First-principles data

Within r2SCAN, Ba2Au3Al5 (space group Ibam) is found to have an E_form of -0.56 eV atom⁻¹.